First-principles data

CsRbMo2F6 in F-43m
functional: r2SCAN+U
E$_{form}$: -2.49 eV per atom

monoclinic K$_2$AgF$_4$
functional: r2SCAN+rVV10
ρ: 3.69 g/cm^3
decomposition energy (negative if stable): -6 meV atom⁻¹
cohesive energy E$_c$: 3.55 eV per atom

NaTl$_2$InF$_6$ in Fm-3m, No. 225
functional: PBE0
cell volume per atom: 16.8 Å3/atom

CsKAuP in Ama2, No. 40
functional: HSE06
calculated electronic band gap: 1.66 eV

CuAuI2 in I-42d
functional: r2SCAN+D3
ρ: 7.20 g/cm^3
decomposition energy (negative if stable): 94 meV atom⁻¹

CuRuO$_3$ in Im-3, No. 204
functional: r²SCAN
E$_{form}$: -0.93 eV per atom

SnS2 in P-3m1
functional: GGA-PBE
calculated electronic band gap: 1.54 eV
expt.: SnS2 (2H, P-3m1): band gap = 2.2 eV (indirect)

La3V4O12 in Im-3
functional: GGA-PBE
E$_{form}$: -2.84 eV per atom